Simulation summary

## zinc selenide ZnSe (F-43m, No. 216), slip by 1/2[1-10] on (111), glide-set slip
r2SCAN results
slip vector length: 4.007 Å